Simulation summary

Ag(Hf) in monoclinic HfO2 was studied in DD-RSH-CAM, where its minimum Ag–O interatomic distance in charge state -2 equals 2.05 Å, its off-centre displacement of the Ag atom at charge -2 equals 0.47 Å, its minimum Ag–O interatomic distance in charge state -3 equals 2.25 Å and its off-centre displacement of the Ag atom at charge -3 equals 0.10 Å.